DFT results

DFT (PBEsol) predicts that Ru replacing Al at an asymmetric grain boundary of CsCl-type RuAl (Σ = 75, boundary planes (3 -4 0) and (2 -11 10), misorientation angle 52.2°) (lowest arrangement found, 5.99 antisite atoms per nm²) (remark: not checked against measurements) has a segregation energy averaged over the antisite atoms (from a substitutional site in bulk RuAl, negative = favourable) of -0.81 eV.